formula	symmetry	theory	DOS within ~0.2 eV of EF [states/eV per atom]
Ta4ZnC2P	P-6m2	MS-B86bl	0.315